PBEsol ΔSCF on HSE06 geometries run on SiO2 on (001)-oriented Si0.75Ge0.25 strained to match the silicon lattice, Ge atom (bonded to 3 Si at 2.42 to 2.59 Å and 1 Ge at 2.43 Å; 3.6 Å from the defect's centre; 6.5 Å into the Si0.75Ge0.25 from the other interface) at a Si vacancy (charge -1; spin moment 1 μB; 8.9 Å into the Si0.75Ge0.25 from the interface) in a stack (remark: atoms' shifts narrowly missed their lab check; one small model of the interface; the alloy is an ordered stand-in) finished: initial-state term of ΔE_B(Ge 2p) relative to the same atom in the defect-free model = -0.38 eV, screening part of the defect-induced Ge 2p core-level shift (same atom, with vs. without the defect) = -0.10 eV